Simulation summary

An O atom (bonded to C, and to Hf of the surface; O-C 1.29 Å, O-surface Hf 2.13 Å) of intact adsorbed CoCp(CO)2 on pristine monoclinic HfO₂(1̄11) (areal coverage of 0.76 per square nanometer) was studied in r2SCAN on r2SCAN+rVV10 geometries, where its Bader charge on O in the ground state equals -1.23 e, its net Bader charge of the core-ionized oxygen atom, core-hole charge included equals -0.74 e and its change in adsorbate Bader electron population from the ground state to the core-hole state (overestimates electron transfer) equals 0.29.
Within r²SCAN, a hydrogen–hafnium defect pair (Hᵢ–Hf_Al) in alpha-aluminium oxide in R3̄c, #167 (charge -2, atom: O with 2 Al at 1.75 to 1.79 Å and 1 Hf at 2.10 Å, 2.1 Å from the defect) (remark: the vacancy's electrons may be shared out unevenly) is found to have a ground-state Bader charge of O of -1.58 e and a change in O Bader charge relative to the perfect crystal of 0.09 e.